First-principles data

Q: What does SCAN give for AgAl7 in P-1, #2?
A: The electronic DOS in a window of about ±0.2 eV centered on the Fermi energy is 0.333 states/eV per atom.

Q: What does r2SCAN give for ordered CdS0.4Se0.4Te0.2 in R3m, #160?
A: The electronic DOS in a window of about ±0.2 eV centered on the Fermi energy is 0.115 states/eV per atom.